{"compound": "HfSn2", "space_group": "P6222", "method": "r2SCAN meta-GGA", "atomic volume [Å³ per atom]": 22.3}